- calcium and tungsten co-doped ZrO₂, monoclinic P21/c polymorph, 6.25% and 6.25% of cation sites respectively, zero pressure, one Zr₂₈Ca₂W₂O₆₄ SQS: HSE06 (remark: not checked against measurements) shortest edge of the pseudocubic cell 5.155 Å, middle edge of the pseudocubic cell 5.198 Å, longest edge of the pseudocubic cell 5.329 Å
- Gd,Si-codoped t-ZrO₂ (P42/nmc) with 6.25% Gd and 3.12% Si on the cation sublattice and 1.56% of O sites vacant for charge compensation, zero pressure, one Zr₂₉Gd₂SiO₆₃ SQS: HSE06 (remark: not checked against measurements) shortest edge of the pseudocubic cell 5.097 Å, middle edge of the pseudocubic cell 5.097 Å, longest edge of the pseudocubic cell 5.176 Å
- tetragonal polymorph of ZrO₂ (P42/nmc), epitaxially strained to the (111) plane of the polar phase at -1% biaxial strain, in its own lowest-energy orientation: PBEsol (remark: not checked against measurements) shortest edge of the pseudocubic cell 5.056 Å, middle edge of the pseudocubic cell 5.058 Å, longest edge of the pseudocubic cell 5.181 Å
- La+V co-substituted ZrO₂ with the tetragonal P42/nmc structure (cation-site fractions: 6.25% La, 6.25% V), zero pressure, one Zr₂₈La₂V₂O₆₄ SQS: LDA (remark: not checked against measurements) shortest edge of the pseudocubic cell 5.055 Å, middle edge of the pseudocubic cell 5.106 Å, longest edge of the pseudocubic cell 5.120 Å